Ni4MnFe3 in I4/mmm was studied in DFT-PBEsol, where its elastic Debye temperature equals 517.7 K.
Within PET-OMat-S (machine-learned potential), Ir2CuPd in F222 is found to have an elastic Debye temperature of 340.4 K.
Within DFT-PBEsol, SrPbSe2 in P4/mmm is found to have an elastic Debye temperature of 220.9 K.
CdInPSe in R3m was studied in DFT-PBEsol, where its elastic Debye temperature equals 235.0 K.
Rb5AgAs2 in R-3m was studied in DFT-PBEsol, where its elastic Debye temperature equals 131.7 K.
La2Ir2Au in P2/m was studied in DFT-r2SCAN, where its elastic Debye temperature equals 152.7 K.
Within SOGGA, RhPtAl2 in P4/mmm is found to have an elastic Debye temperature of 424.1 K.
Within DFT-PBEsol, Ti6CN2O3 in C2/m is found to have an elastic Debye temperature of 800.3 K.
Rh5Sn in Cmmm was studied in DFT-PBEsol, where its elastic Debye temperature equals 408.7 K.
Within DFT-PBEsol, La5NiTe2 in Pbam is found to have an elastic Debye temperature of 189.4 K.
Within SevenNet-0 (machine-learned potential), GdNi3PdIn in R3m is found to have an elastic Debye temperature of 244.8 K.
Within DFT-PBEsol, CaYS2 in C2/m is found to have an elastic Debye temperature of 442.2 K.
In5As2Sb3 in Imm2 was studied in DFT-PBEsol, where its elastic Debye temperature equals 208.9 K.
Within DFT-r2SCAN, LaYFe2CGe2 in Cm is found to have an elastic Debye temperature of 382.5 K.
Within DFT-PBEsol, RbGeF2Cl in P2_1/m is found to have an elastic Debye temperature of 138.0 K.
Within DFT-PBEsol, Zr4C2O in C2/m is found to have an elastic Debye temperature of 547.8 K.
Cd2SeS in Cmmm was studied in Stillinger-Weber (force field), where its elastic Debye temperature equals 258.4 K.
Pd5Cd in C2/m was studied in DFT-PBEsol, where its elastic Debye temperature equals 294.3 K.
Within DFT-PBEsol, Cu2CdSiS4 in I-42m is found to have an elastic Debye temperature of 334.2 K.
RbLi2BiCl6 in R-3 was studied in DFT-r2SCAN, where its elastic Debye temperature equals 174.1 K.
Within DFT-PBEsol, CsIBr2 in R-3m is found to have an elastic Debye temperature of 106.2 K.
Within B3LYP, AgCuGa2Te2Se2 in C2 is found to have an elastic Debye temperature of 222.0 K.
Within DFT-PBEsol, Mg2YIn3 in Cmmm is found to have an elastic Debye temperature of 285.1 K.
Au5Sn2Sb2 in C2/m was studied in DFT-PBEsol, where its elastic Debye temperature equals 129.8 K.